DFT results

clean tantalum (110) surface, ordered monolayer of C6H6O (R-OH → RO* + ½ H2, R = phenyl), 4.35 molecules per nm², 2 per cell by rev-vdW-DF2 (remark: a ring has leant over, and binds through its carbons) -> mean number of bonds to the surface 8.5 per molecule, mean bond length from the molecule's O to the surface's Ta 2.23 Å, mean bond length from the molecule's C to the surface's Ta 2.44 Å